Computed values

rev-vdW-DF2 gives Ge2Ga2Te5 (P-3m1) (+2% biaxial strain in the (0001) plane, other dimensions held) an average in-plane stress (tensile positive) of 1.837 GPa.